DFT results

Q: What does DFT-PBEsol give for rhombohedral Lu2ScAlO6 [R-3, rhombohedral] (R-3 chemical order, 64% hetero-pairs)?
A: The E_rel (reference: R-3 ordering, 73% unlike pairs) is 39.30 meV/atom.